Relaxed structures from a DFT study of the etch step (*Si)SiCl3 → *SiCl + SiCl2(g) (SiCl2 leaving; once the site has reacted with 2 Cl2) on Si0.5Ge0.5(100)-(2×1), with one Cl on each dimer atom

They can include metastable forms, forms that only their symmetry keeps from distorting, and reference structures, such as a clean host or a free molecule. Many lattices were held, and may come from another functional. Learned potentials proposed many of the starting structures, and made any amorphous part.

A slab (12 Cl, 28 Ge, 16 H and 28 Si atoms), relaxed in r2SCAN+rVV10 with the first 32 atoms held:
84
Lattice="11.0667 0 0 0 11.0667 0 0 0 25" pbc="T T F"
H 3.596 0.844 6.008
H 9.13 0.837 6.005
H 4.705 1.918 6.013
H 10.255 1.961 6.027
H 0.814 3.578 6.035
H 6.37 3.603 6.013
H 1.926 4.693 6.019
H 7.489 4.716 6.039
H 9.122 6.337 6.039
H 3.593 6.367 6
H 4.722 7.495 6.027
H 10.248 7.492 6.04
H 0.82 9.111 6.042
H 6.348 9.117 6.04
H 1.931 10.231 6.012
H 7.464 10.232 6.009
Ge 2.767 0 6.954
Ge 8.3 0 6.954
Si 0 2.767 6.954
Ge 5.533 2.767 6.954
Ge 2.767 5.533 6.954
Si 8.3 5.533 6.954
Si 0 8.3 6.954
Si 5.533 8.3 6.954
Si 1.383 1.383 8.337
Ge 6.917 1.383 8.337
Si 4.15 4.15 8.337
Ge 9.683 4.15 8.337
Si 1.383 6.917 8.337
Si 6.917 6.917 8.337
Ge 4.15 9.683 8.337
Ge 9.683 9.683 8.337
Si 2.744 2.796 9.653
Ge 5.518 5.54 9.726
Si 0.034 5.575 9.668
Si 8.26 8.308 9.687
Si 5.543 11.033 9.742
Ge 0.006 0.027 9.767
Ge 8.351 2.704 9.776
Ge 2.738 8.285 9.763
Ge 4.052 1.325 11.037
Si 6.93 4.121 11.006
Si 1.431 4.24 10.991
Ge 9.68 6.952 11.025
Si 1.362 9.683 11.126
Si 9.741 1.368 11.241
Ge 4.152 6.947 11.242
Ge 6.93 9.647 11.201
Ge 5.577 2.683 12.321
Si 0.102 2.91 12.326
Si 8.256 5.528 12.273
Ge 11.061 8.342 12.54
Si 2.655 11.025 12.513
Ge 2.741 5.492 12.632
Si 5.529 8.311 12.677
Ge 8.412 10.97 12.721
Si 1.432 1.61 13.739
Ge 9.69 4.237 13.666
Si 6.901 6.689 13.766
Ge 6.864 1.344 13.918
Ge 4.301 4.036 13.859
Si 4.105 9.809 13.946
Ge 1.251 6.922 14.056
Si 9.711 9.473 14.18
Cl 10.735 1.399 14.894
Ge 7.904 3.245 14.981
Ge 3.297 2.252 15.121
Si 6.158 4.881 15.091
Ge 8.632 7.53 15.101
Si 5.02 0.503 15.186
Si 10.486 5.888 15.177
Cl 4.244 6.751 15.289
Ge 2.793 8.38 15.427
Si 10.61 9.971 16.356
Cl 1.41 10.822 16.653
Cl 0.041 5.044 16.93
Cl 7.56 7.996 16.944
Cl 8.491 2.948 17.044
Cl 5.485 0.069 17.126
Cl 2.782 2.856 17.132
Cl 5.877 4.954 17.126
Cl 10.86 8.224 17.401
Cl 9.216 10.981 17.411
Cl 3.089 8.407 17.588

A slab (12 Cl, 28 Ge, 16 H and 28 Si atoms), relaxed in r2SCAN+rVV10 with the first 32 atoms held:
84
Lattice="11.0667 0 0 0 11.0667 0 0 0 25" pbc="T T F"
H 3.6 0.84 6.01
H 9.13 0.84 6.01
H 4.7 1.92 6.01
H 10.25 1.96 6.03
H 0.81 3.58 6.04
H 6.37 3.6 6.01
H 1.93 4.69 6.02
H 7.49 4.72 6.04
H 9.12 6.34 6.04
H 3.59 6.37 6
H 4.72 7.49 6.03
H 10.25 7.49 6.04
H 0.82 9.11 6.04
H 6.35 9.12 6.04
H 1.93 10.23 6.01
H 7.46 10.23 6.01
Ge 2.77 0 6.95
Ge 8.3 0 6.95
Si 0 2.77 6.95
Ge 5.53 2.77 6.95
Ge 2.77 5.53 6.95
Si 8.3 5.53 6.95
Si 0 8.3 6.95
Si 5.53 8.3 6.95
Si 1.38 1.38 8.34
Ge 6.92 1.38 8.34
Si 4.15 4.15 8.34
Ge 9.68 4.15 8.34
Si 1.38 6.92 8.34
Si 6.92 6.92 8.34
Ge 4.15 9.68 8.34
Ge 9.68 9.68 8.34
Si 2.74 2.794 9.644
Ge 5.541 5.519 9.713
Si 0.014 5.592 9.689
Si 8.28 8.304 9.687
Si 5.55 11.04 9.744
Ge 11.062 0.024 9.768
Ge 8.347 2.698 9.789
Ge 2.73 8.282 9.757
Ge 4.061 1.345 11.03
Si 6.926 4.11 11.033
Si 1.403 4.215 10.975
Ge 9.657 6.965 11.089
Si 1.336 9.663 11.118
Ge 4.182 6.94 11.194
Ge 6.997 9.682 11.176
Si 9.723 1.347 11.256
Si 0.081 2.881 12.328
Si 8.224 5.515 12.334
Ge 5.548 2.709 12.368
Si 2.677 10.999 12.439
Ge 2.745 5.487 12.544
Si 5.619 8.299 12.572
Ge 11.025 8.399 12.618
Ge 8.411 10.983 12.8
Si 1.463 1.568 13.673
Ge 9.678 4.202 13.705
Si 6.895 6.741 13.836
Si 4.218 9.767 13.757
Ge 4.247 4.104 13.875
Ge 6.835 1.366 13.981
Ge 1.296 6.871 13.958
Si 9.703 9.542 14.365
Cl 10.911 1.376 14.992
Ge 7.838 3.298 15.039
Si 4.947 0.466 15.146
Ge 3.281 2.246 15.053
Si 6.048 4.96 15.133
Si 10.561 5.865 15.149
Ge 2.813 8.407 15.086
Ge 8.714 7.475 15.153
Cl 1.878 10.164 16.029
Cl 3.832 7.474 16.73
Si 10.118 10.13 16.712
Cl 0.047 5.124 16.965
Cl 8.109 10.508 16.961
Cl 5.071 0.001 17.131
Cl 2.583 2.653 17.055
Cl 8.414 2.909 17.088
Cl 5.516 4.826 17.108
Cl 7.748 7.266 17.106
Cl 10.713 8.385 17.62
Cl 10.907 0.471 17.979

A slab (12 Cl, 28 Ge, 16 H and 28 Si atoms), relaxed in r2SCAN+rVV10 with the first 32 atoms held:
84
Lattice="11.0667 0 0 0 11.0667 0 0 0 25" pbc="T T F"
H 3.6 0.84 6.01
H 9.13 0.84 6.01
H 4.7 1.92 6.01
H 10.25 1.96 6.03
H 0.81 3.58 6.04
H 6.37 3.6 6.01
H 1.93 4.69 6.02
H 7.49 4.72 6.04
H 9.12 6.34 6.04
H 3.59 6.37 6
H 4.72 7.49 6.03
H 10.25 7.49 6.04
H 0.82 9.11 6.04
H 6.35 9.12 6.04
H 1.93 10.23 6.01
H 7.46 10.23 6.01
Ge 2.77 0 6.95
Ge 8.3 0 6.95
Si 0 2.77 6.95
Ge 5.53 2.77 6.95
Ge 2.77 5.53 6.95
Si 8.3 5.53 6.95
Si 0 8.3 6.95
Si 5.53 8.3 6.95
Si 1.38 1.38 8.34
Ge 6.92 1.38 8.34
Si 4.15 4.15 8.34
Ge 9.68 4.15 8.34
Si 1.38 6.92 8.34
Si 6.92 6.92 8.34
Ge 4.15 9.68 8.34
Ge 9.68 9.68 8.34
Si 2.722 2.803 9.642
Si 0.023 5.547 9.729
Ge 5.539 5.535 9.72
Ge 2.724 8.297 9.746
Si 8.297 8.286 9.712
Si 5.578 11.027 9.683
Ge 11.044 0.037 9.772
Ge 8.33 2.726 9.787
Ge 4.182 1.41 10.907
Si 1.318 4.077 11.08
Si 6.962 4.172 11.055
Ge 9.72 6.977 11.137
Ge 6.917 9.65 11.147
Si 1.368 9.712 11.102
Ge 4.162 6.956 11.187
Si 9.649 1.336 11.254
Si 2.835 0.018 12.24
Ge 5.574 2.759 12.353
Si 8.266 5.551 12.395
Si 11.024 2.725 12.548
Ge 2.681 5.488 12.462
Si 5.558 8.325 12.628
Ge 0.042 8.45 12.654
Ge 8.258 11.015 12.721
Si 1.585 1.385 13.636
Ge 4.213 4.177 13.768
Si 4.134 9.866 13.767
Ge 9.618 4.207 13.865
Si 6.9 6.791 13.876
Ge 6.778 1.43 14.039
Ge 1.4 6.866 13.993
Si 9.575 9.604 14.201
Ge 3.235 2.379 14.988
Cl 1.27 10.821 14.969
Si 5.929 5.051 15.106
Si 4.835 0.569 15.153
Ge 7.69 3.396 15.178
Si 10.598 5.942 15.181
Ge 8.748 7.56 15.169
Ge 3.036 8.295 15.195
Cl 10.327 1.756 16.027
Cl 5.035 7.949 16.099
Si 9.722 10.868 16.211
Cl 7.735 10.908 16.692
Cl 2.428 2.814 16.947
Cl 5.207 5.029 17.026
Cl 11.028 5.391 17.094
Cl 2.042 8.58 17.088
Cl 4.733 0.145 17.155
Cl 7.943 3.283 17.337
Cl 8.176 7.583 17.269
Cl 10.58 10.189 17.911

A slab (12 Cl, 28 Ge, 16 H and 28 Si atoms), relaxed in r2SCAN+rVV10 with the first 32 atoms held:
84
Lattice="11.0667 0 0 0 11.0667 0 0 0 27.5" pbc="T T F"
H 3.6 0.84 6.01
H 9.13 0.84 6.01
H 4.7 1.92 6.01
H 10.25 1.96 6.03
H 0.81 3.58 6.04
H 6.37 3.6 6.01
H 1.93 4.69 6.02
H 7.49 4.72 6.04
H 9.12 6.34 6.04
H 3.59 6.37 6
H 4.72 7.49 6.03
H 10.25 7.49 6.04
H 0.82 9.11 6.04
H 6.35 9.12 6.04
H 1.93 10.23 6.01
H 7.46 10.23 6.01
Ge 2.77 0 6.95
Ge 8.3 0 6.95
Si 0 2.77 6.95
Ge 5.53 2.77 6.95
Ge 2.77 5.53 6.95
Si 8.3 5.53 6.95
Si 0 8.3 6.95
Si 5.53 8.3 6.95
Si 1.38 1.38 8.34
Ge 6.92 1.38 8.34
Si 4.15 4.15 8.34
Ge 9.68 4.15 8.34
Si 1.38 6.92 8.34
Si 6.92 6.92 8.34
Ge 4.15 9.68 8.34
Ge 9.68 9.68 8.34
Si 2.739 2.794 9.644
Ge 5.537 5.524 9.714
Si 0.013 5.592 9.687
Si 8.279 8.304 9.687
Si 5.55 11.039 9.744
Ge 11.061 0.023 9.767
Ge 8.347 2.699 9.788
Ge 2.731 8.284 9.756
Ge 4.057 1.343 11.029
Si 6.924 4.111 11.03
Si 1.402 4.216 10.974
Ge 9.655 6.963 11.088
Si 1.332 9.66 11.116
Ge 4.18 6.942 11.197
Ge 6.995 9.68 11.177
Si 9.722 1.347 11.255
Si 0.08 2.88 12.327
Si 8.223 5.513 12.332
Ge 5.55 2.704 12.364
Si 2.675 10.994 12.437
Ge 2.745 5.486 12.543
Si 5.617 8.298 12.575
Ge 11.021 8.398 12.617
Ge 8.412 10.982 12.798
Si 1.463 1.565 13.669
Ge 9.675 4.199 13.705
Si 6.895 6.739 13.836
Si 4.214 9.763 13.76
Ge 4.248 4.1 13.869
Ge 6.837 1.362 13.98
Ge 1.291 6.868 13.955
Si 9.703 9.54 14.366
Cl 10.914 1.37 14.991
Ge 3.282 2.242 15.048
Ge 7.835 3.296 15.042
Si 4.947 0.462 15.146
Si 6.046 4.958 15.133
Si 10.556 5.864 15.148
Ge 2.808 8.402 15.087
Ge 8.71 7.477 15.154
Cl 1.879 10.155 16.043
Cl 3.835 7.463 16.721
Si 10.12 10.131 16.712
Cl 0.042 5.126 16.964
Cl 8.11 10.516 16.953
Cl 2.588 2.65 17.05
Cl 8.416 2.911 17.09
Cl 5.521 4.825 17.109
Cl 7.741 7.279 17.106
Cl 5.069 11.062 17.13
Cl 10.71 8.389 17.628
Cl 10.909 0.473 17.977

A slab (12 Cl, 28 Ge, 16 H and 28 Si atoms), relaxed in r2SCAN+rVV10 with the first 32 atoms held:
84
Lattice="11.0667 0 0 0 11.0667 0 0 0 27.5" pbc="T T F"
H 3.6 0.84 6.01
H 9.13 0.84 6.01
H 4.7 1.92 6.01
H 10.25 1.96 6.03
H 0.81 3.58 6.04
H 6.37 3.6 6.01
H 1.93 4.69 6.02
H 7.49 4.72 6.04
H 9.12 6.34 6.04
H 3.59 6.37 6
H 4.72 7.49 6.03
H 10.25 7.49 6.04
H 0.82 9.11 6.04
H 6.35 9.12 6.04
H 1.93 10.23 6.01
H 7.46 10.23 6.01
Ge 2.77 0 6.95
Ge 8.3 0 6.95
Si 0 2.77 6.95
Ge 5.53 2.77 6.95
Ge 2.77 5.53 6.95
Si 8.3 5.53 6.95
Si 0 8.3 6.95
Si 5.53 8.3 6.95
Si 1.38 1.38 8.34
Ge 6.92 1.38 8.34
Si 4.15 4.15 8.34
Ge 9.68 4.15 8.34
Si 1.38 6.92 8.34
Si 6.92 6.92 8.34
Ge 4.15 9.68 8.34
Ge 9.68 9.68 8.34
Si 2.733 2.796 9.641
Ge 5.536 5.532 9.708
Si 0.011 5.59 9.698
Si 8.286 8.29 9.689
Si 5.547 11.038 9.742
Ge 0.012 0.008 9.761
Ge 8.341 2.71 9.787
Ge 2.733 8.286 9.762
Ge 4.054 1.351 11.022
Si 6.922 4.136 11.029
Si 1.398 4.206 10.991
Ge 9.678 6.976 11.11
Si 1.317 9.63 11.137
Si 9.726 1.336 11.218
Ge 4.192 6.947 11.206
Ge 6.997 9.675 11.162
Ge 5.525 2.745 12.343
Si 0.069 2.851 12.331
Si 8.229 5.527 12.342
Si 2.666 10.997 12.426
Ge 2.753 5.491 12.55
Si 5.638 8.296 12.6
Ge 10.942 8.469 12.685
Ge 8.435 10.973 12.745
Si 1.445 1.545 13.69
Ge 9.66 4.168 13.689
Si 4.227 9.797 13.755
Ge 6.834 1.366 13.88
Ge 4.241 4.111 13.896
Si 6.929 6.742 13.89
Ge 1.239 6.858 13.92
Si 9.501 9.582 14.593
Cl 10.919 1.249 15.044
Ge 7.826 3.248 15.024
Ge 2.867 8.319 15.017
Si 4.989 0.493 15.124
Ge 3.28 2.235 15.053
Si 6.07 4.943 15.138
Si 10.577 5.772 15.157
Ge 8.765 7.403 15.253
Cl 8.061 10.52 15.987
Cl 1.969 10.231 16.18
Si 10.93 9.771 16.555
Cl 3.914 7.5 16.693
Cl 0.079 4.845 16.883
Cl 5.161 0.038 17.114
Cl 2.629 2.573 17.092
Cl 8.358 2.769 17.071
Cl 5.632 4.911 17.14
Cl 7.98 7.407 17.291
Cl 0.218 7.999 17.528
Cl 10.568 0.025 18.054

A slab (12 Cl, 28 Ge, 16 H and 28 Si atoms), relaxed in r2SCAN+rVV10 with the first 32 atoms held:
84
Lattice="11.0667 0 0 0 11.0667 0 0 0 27.5" pbc="T T F"
H 3.6 0.84 6.01
H 9.13 0.84 6.01
H 4.7 1.92 6.01
H 10.25 1.96 6.03
H 0.81 3.58 6.04
H 6.37 3.6 6.01
H 1.93 4.69 6.02
H 7.49 4.72 6.04
H 9.12 6.34 6.04
H 3.59 6.37 6
H 4.72 7.49 6.03
H 10.25 7.49 6.04
H 0.82 9.11 6.04
H 6.35 9.12 6.04
H 1.93 10.23 6.01
H 7.46 10.23 6.01
Ge 2.77 0 6.95
Ge 8.3 0 6.95
Si 0 2.77 6.95
Ge 5.53 2.77 6.95
Ge 2.77 5.53 6.95
Si 8.3 5.53 6.95
Si 0 8.3 6.95
Si 5.53 8.3 6.95
Si 1.38 1.38 8.34
Ge 6.92 1.38 8.34
Si 4.15 4.15 8.34
Ge 9.68 4.15 8.34
Si 1.38 6.92 8.34
Si 6.92 6.92 8.34
Ge 4.15 9.68 8.34
Ge 9.68 9.68 8.34
Si 2.723 2.814 9.652
Ge 5.536 5.534 9.722
Si 0.028 5.574 9.725
Si 8.283 8.278 9.685
Si 5.537 11.043 9.694
Ge 0.015 0.019 9.756
Ge 8.34 2.722 9.787
Ge 2.737 8.274 9.765
Ge 4.122 1.394 10.97
Si 6.946 4.158 11.048
Si 1.389 4.181 11.073
Ge 9.685 6.981 11.122
Ge 6.877 9.611 11.091
Si 1.371 9.684 11.12
Si 9.729 1.351 11.209
Ge 4.159 6.914 11.234
Si 2.809 11.019 12.348
Si 0.09 2.784 12.44
Ge 5.525 2.792 12.361
Si 8.283 5.507 12.381
Ge 8.276 10.984 12.532
Ge 2.718 5.51 12.644
Si 5.593 8.247 12.64
Ge 11.009 8.498 12.64
Si 1.587 1.437 13.664
Ge 6.841 1.375 13.841
Ge 9.724 4.171 13.776
Si 4.208 9.786 13.8
Si 6.914 6.676 13.903
Ge 4.24 4.099 13.978
Ge 1.255 6.978 14.023
Si 9.302 9.544 14.154
Cl 0.322 0.42 14.937
Ge 7.898 3.186 15.043
Si 5.068 0.451 15.132
Ge 3.33 2.177 15.113
Si 6.13 4.869 15.187
Si 10.57 5.884 15.199
Ge 8.729 7.47 15.208
Ge 2.825 8.444 15.204
Cl 8.733 10.655 15.844
Cl 4.155 7.135 16.293
Cl 2.277 9.76 16.904
Cl 0.016 5.148 17.021
Cl 5.553 11.006 17.047
Cl 2.585 2.522 17.11
Cl 8.52 2.671 17.051
Cl 5.877 4.857 17.224
Cl 7.988 7.702 17.249
Si 11.039 8.706 17.684
Cl 10.542 10.481 18.664
Cl 0.805 7.635 19.266

A slab (10 Cl, 28 Ge, 16 H and 27 Si atoms), relaxed in r2SCAN+rVV10 with the first 32 atoms held:
81
Lattice="11.0667 0 0 0 11.0667 0 0 0 27.5" pbc="T T F"
H 3.6 0.84 6.01
H 9.13 0.84 6.01
H 4.7 1.92 6.01
H 10.25 1.96 6.03
H 0.81 3.58 6.04
H 6.37 3.6 6.01
H 1.93 4.69 6.02
H 7.49 4.72 6.04
H 9.12 6.34 6.04
H 3.59 6.37 6
H 4.72 7.49 6.03
H 10.25 7.49 6.04
H 0.82 9.11 6.04
H 6.35 9.12 6.04
H 1.93 10.23 6.01
H 7.46 10.23 6.01
Ge 2.77 0 6.95
Ge 8.3 0 6.95
Si 0 2.77 6.95
Ge 5.53 2.77 6.95
Ge 2.77 5.53 6.95
Si 8.3 5.53 6.95
Si 0 8.3 6.95
Si 5.53 8.3 6.95
Si 1.38 1.38 8.34
Ge 6.92 1.38 8.34
Si 4.15 4.15 8.34
Ge 9.68 4.15 8.34
Si 1.38 6.92 8.34
Si 6.92 6.92 8.34
Ge 4.15 9.68 8.34
Ge 9.68 9.68 8.34
Si 2.729 2.802 9.643
Ge 5.541 5.532 9.722
Si 0.023 5.578 9.72
Si 8.27 8.285 9.698
Si 5.545 11.041 9.697
Ge 0.007 0.024 9.754
Ge 8.338 2.722 9.788
Ge 2.735 8.278 9.762
Ge 4.136 1.395 10.967
Si 1.382 4.161 11.041
Si 6.955 4.16 11.057
Ge 9.684 6.989 11.123
Ge 6.861 9.613 11.128
Si 1.37 9.695 11.11
Si 9.716 1.348 11.216
Ge 4.163 6.919 11.221
Si 2.803 11.038 12.333
Si 0.074 2.795 12.431
Ge 5.542 2.782 12.37
Si 8.283 5.522 12.392
Ge 2.73 5.471 12.576
Ge 11.028 8.497 12.632
Ge 8.275 10.985 12.569
Si 5.538 8.267 12.68
Si 1.606 1.482 13.63
Ge 9.711 4.165 13.792
Ge 6.825 1.358 13.882
Si 6.908 6.704 13.904
Ge 1.287 6.908 13.932
Si 4.104 9.793 13.851
Ge 4.261 4.129 13.957
Si 9.349 9.562 14.175
Cl 0.439 0.436 14.952
Si 5.016 0.451 15.148
Ge 3.335 2.228 15.089
Ge 7.879 3.192 15.057
Si 6.131 4.902 15.187
Si 10.59 5.899 15.166
Ge 8.74 7.482 15.183
Ge 2.702 8.391 15.227
Cl 8.912 10.642 15.926
Cl 4.245 7.312 16.304
Cl 1.53 9.165 16.874
Cl 2.541 2.589 17.067
Cl 8.527 2.732 17.073
Cl 0.055 5.385 17.063
Cl 5.438 10.976 17.07
Cl 5.842 4.892 17.217
Cl 8.146 7.697 17.257

A slab (10 Cl, 28 Ge, 16 H and 27 Si atoms), relaxed in r2SCAN+rVV10 with the first 32 atoms held:
81
Lattice="11.0667 0 0 0 11.0667 0 0 0 27.5" pbc="T T F"
H 3.6 0.84 6.01
H 9.13 0.84 6.01
H 4.7 1.92 6.01
H 10.25 1.96 6.03
H 0.81 3.58 6.04
H 6.37 3.6 6.01
H 1.93 4.69 6.02
H 7.49 4.72 6.04
H 9.12 6.34 6.04
H 3.59 6.37 6
H 4.72 7.49 6.03
H 10.25 7.49 6.04
H 0.82 9.11 6.04
H 6.35 9.12 6.04
H 1.93 10.23 6.01
H 7.46 10.23 6.01
Ge 2.77 0 6.95
Ge 8.3 0 6.95
Si 0 2.77 6.95
Ge 5.53 2.77 6.95
Ge 2.77 5.53 6.95
Si 8.3 5.53 6.95
Si 0 8.3 6.95
Si 5.53 8.3 6.95
Si 1.38 1.38 8.34
Ge 6.92 1.38 8.34
Si 4.15 4.15 8.34
Ge 9.68 4.15 8.34
Si 1.38 6.92 8.34
Si 6.92 6.92 8.34
Ge 4.15 9.68 8.34
Ge 9.68 9.68 8.34
Si 2.736 2.796 9.667
Si 0.05 5.527 9.672
Ge 5.53 5.536 9.721
Si 8.267 8.29 9.676
Ge 0.009 0.032 9.756
Ge 8.343 2.73 9.784
Ge 2.748 8.29 9.754
Si 5.513 11.052 9.753
Si 6.927 4.141 11.044
Ge 9.649 6.863 10.982
Ge 4.024 1.353 11.088
Si 1.426 4.199 11.059
Ge 6.926 9.647 11.148
Si 1.381 9.698 11.099
Si 9.768 1.408 11.215
Ge 4.156 6.929 11.225
Ge 5.531 2.764 12.369
Si 0.111 2.867 12.447
Si 8.245 5.52 12.366
Ge 11.057 8.269 12.362
Si 5.547 8.297 12.63
Si 2.612 11.039 12.559
Ge 8.382 11.042 12.589
Ge 2.753 5.505 12.66
Ge 9.702 4.226 13.779
Si 9.609 9.404 13.831
Ge 6.869 1.37 13.858
Si 1.484 1.643 13.928
Si 6.87 6.732 13.855
Si 4.142 9.781 13.852
Ge 4.314 4.124 13.992
Ge 1.26 6.971 13.993
Ge 7.894 3.202 15.043
Si 5.107 0.423 15.139
Ge 8.666 7.62 15.065
Ge 3.45 2.221 15.167
Si 6.191 4.94 15.191
Si 10.498 5.997 15.17
Ge 2.767 8.447 15.277
Cl 10.863 9.927 15.373
Cl 0.147 1.77 15.523
Cl 4.038 6.969 16.231
Cl 2.31 9.641 17.038
Cl 5.668 10.948 17.02
Cl 8.419 2.578 17.054
Cl 10.948 5.477 17.091
Cl 8.165 8.294 17.06
Cl 2.988 2.717 17.221
Cl 6.168 5.138 17.234

A slab (10 Cl, 28 Ge, 16 H and 27 Si atoms), relaxed in r2SCAN+rVV10 with the first 32 atoms held:
81
Lattice="11.0667 0 0 0 11.0667 0 0 0 27.5" pbc="T T F"
H 3.6 0.84 6.01
H 9.13 0.84 6.01
H 4.7 1.92 6.01
H 10.25 1.96 6.03
H 0.81 3.58 6.04
H 6.37 3.6 6.01
H 1.93 4.69 6.02
H 7.49 4.72 6.04
H 9.12 6.34 6.04
H 3.59 6.37 6
H 4.72 7.49 6.03
H 10.25 7.49 6.04
H 0.82 9.11 6.04
H 6.35 9.12 6.04
H 1.93 10.23 6.01
H 7.46 10.23 6.01
Ge 2.77 0 6.95
Ge 8.3 0 6.95
Si 0 2.77 6.95
Ge 5.53 2.77 6.95
Ge 2.77 5.53 6.95
Si 8.3 5.53 6.95
Si 0 8.3 6.95
Si 5.53 8.3 6.95
Si 1.38 1.38 8.34
Ge 6.92 1.38 8.34
Si 4.15 4.15 8.34
Ge 9.68 4.15 8.34
Si 1.38 6.92 8.34
Si 6.92 6.92 8.34
Ge 4.15 9.68 8.34
Ge 9.68 9.68 8.34
Si 2.729 2.802 9.644
Ge 5.54 5.535 9.722
Si 0.025 5.574 9.721
Si 8.27 8.284 9.698
Si 5.547 11.04 9.695
Ge 0.006 0.025 9.755
Ge 8.337 2.725 9.787
Ge 2.735 8.28 9.762
Ge 4.143 1.398 10.963
Si 1.38 4.155 11.049
Si 6.955 4.163 11.057
Ge 9.685 6.988 11.12
Ge 6.858 9.611 11.129
Si 1.373 9.7 11.11
Si 9.712 1.35 11.215
Ge 4.16 6.922 11.223
Si 2.812 11.044 12.328
Si 0.067 2.789 12.442
Ge 5.54 2.789 12.371
Si 8.282 5.525 12.392
Ge 2.726 5.476 12.578
Ge 11.026 8.5 12.627
Ge 8.269 10.989 12.565
Si 5.532 8.27 12.685
Si 1.613 1.478 13.631
Ge 9.707 4.169 13.796
Ge 6.822 1.363 13.881
Si 6.908 6.71 13.904
Ge 1.282 6.914 13.933
Si 4.1 9.801 13.858
Ge 4.262 4.14 13.955
Si 9.351 9.57 14.166
Cl 0.525 0.36 14.964
Ge 3.335 2.242 15.087
Ge 7.874 3.196 15.058
Si 5.014 0.461 15.152
Si 6.132 4.909 15.189
Si 10.586 5.905 15.169
Ge 8.739 7.495 15.181
Ge 2.695 8.395 15.232
Cl 8.936 10.671 15.908
Cl 4.252 7.308 16.283
Cl 1.533 9.115 16.912
Cl 2.537 2.605 17.063
Cl 8.518 2.732 17.074
Cl 0.047 5.387 17.066
Cl 5.437 10.997 17.077
Cl 5.851 4.902 17.22
Cl 8.145 7.727 17.252

A slab (10 Cl, 28 Ge, 16 H and 27 Si atoms), relaxed in r2SCAN+rVV10 with the first 32 atoms held:
81
Lattice="11.0667 0 0 0 11.0667 0 0 0 27.5" pbc="T T F"
H 3.6 0.84 6.01
H 9.13 0.84 6.01
H 4.7 1.92 6.01
H 10.25 1.96 6.03
H 0.81 3.58 6.04
H 6.37 3.6 6.01
H 1.93 4.69 6.02
H 7.49 4.72 6.04
H 9.12 6.34 6.04
H 3.59 6.37 6
H 4.72 7.49 6.03
H 10.25 7.49 6.04
H 0.82 9.11 6.04
H 6.35 9.12 6.04
H 1.93 10.23 6.01
H 7.46 10.23 6.01
Ge 2.77 0 6.95
Ge 8.3 0 6.95
Si 0 2.77 6.95
Ge 5.53 2.77 6.95
Ge 2.77 5.53 6.95
Si 8.3 5.53 6.95
Si 0 8.3 6.95
Si 5.53 8.3 6.95
Si 1.38 1.38 8.34
Ge 6.92 1.38 8.34
Si 4.15 4.15 8.34
Ge 9.68 4.15 8.34
Si 1.38 6.92 8.34
Si 6.92 6.92 8.34
Ge 4.15 9.68 8.34
Ge 9.68 9.68 8.34
Si 2.729 2.803 9.642
Ge 5.543 5.529 9.722
Si 0.022 5.583 9.716
Si 8.271 8.286 9.697
Si 5.541 11.043 9.701
Ge 0.008 0.022 9.754
Ge 8.341 2.719 9.787
Ge 2.739 8.275 9.761
Ge 4.125 1.392 10.976
Si 1.383 4.17 11.03
Si 6.954 4.154 11.057
Ge 9.68 6.988 11.125
Ge 6.866 9.616 11.128
Si 1.369 9.689 11.107
Si 9.722 1.348 11.216
Ge 4.167 6.915 11.223
Si 2.79 11.029 12.344
Si 0.082 2.805 12.415
Ge 5.541 2.776 12.372
Si 8.281 5.516 12.392
Ge 2.734 5.466 12.573
Ge 11.03 8.494 12.633
Ge 8.282 10.986 12.574
Si 5.544 8.266 12.676
Si 1.598 1.492 13.63
Ge 9.712 4.157 13.788
Si 4.106 9.782 13.848
Ge 6.825 1.352 13.884
Si 6.907 6.701 13.903
Ge 1.288 6.9 13.925
Ge 4.259 4.119 13.959
Si 9.349 9.555 14.183
Cl 0.335 0.55 14.943
Si 5.017 0.439 15.147
Ge 3.336 2.215 15.09
Ge 7.877 3.189 15.056
Si 6.128 4.901 15.188
Si 10.594 5.889 15.162
Ge 8.743 7.47 15.181
Ge 2.696 8.387 15.215
Cl 8.895 10.612 15.946
Cl 4.198 7.306 16.341
Cl 1.48 9.216 16.803
Cl 2.551 2.581 17.07
Cl 8.525 2.725 17.071
Cl 0.067 5.375 17.058
Cl 5.432 10.961 17.07
Cl 5.845 4.9 17.218
Cl 8.156 7.67 17.259
